{"compound": "Sr3Sn2O7", "space_group": "Cmcm", "method": "HSE06", "computed bandgap [eV]": 4.04}
{"compound": "KAlSeS", "space_group": "P-1", "system": "P-1 order with 43% unlike pairs", "method": "PBE0", "computed bandgap [eV]": 4.67}